Simulation summary

When rock-salt MgO with 2 Al in place of Mg and 2 N in place of O in a 16 f.u. cell (lowest arrangement found, stress-free, space group Fmmm, pseudocubic axes a ≤ b ≤ c) is calculated with DFT (LDA) (remark: the same calculation in PBEsol on the r2SCAN+rVV10 structure missed its lab check), the aa component of the electronic dielectric tensor is 3.36, the bb component of the electronic dielectric tensor is 3.36 and the optical permittivity ε_∞ along c is 3.33.